Compound, Space group, Functional, Result
W₆Al₂C₅, "P6₃/mmc, hexagonal", r²SCAN, modulus of elasticity in shear 204 GPa; elastic modulus 494 GPa
Pb₂Gd₂₂O₃₅, "P2/m, monoclinic", r²SCAN, heat of formation -3.50 eV/atom
Cd₃GeTe₄, "P4̄3m, cubic", r²SCAN, computed band gap E_g 0.96 eV
PbCu₁₆Si₇O₂₄, "Pm, monoclinic", B3LYP, computed band gap E_g 1.63 eV